First-principles data

* SbNS2F6 in C2/m, monoclinic, at 1 GPa: HSE06+D3 theoretical band gap 3.6 eV
* CdLi2SiS2Se2 in Pc, monoclinic: AM05 theoretical band gap 2.0 eV
* Ca6LiNa2N3Se3 in C2/m, monoclinic: DFT-r2SCAN theoretical band gap 1.1 eV
* C6H6F8O6 in C2/c, monoclinic, at 1 GPa: DD-r2SCANH theoretical band gap 9.6 eV